Calculated properties

[r2SCAN+rVV10] Rb3K3Te4Se2 (P-62m): volume = 41 Å³/atom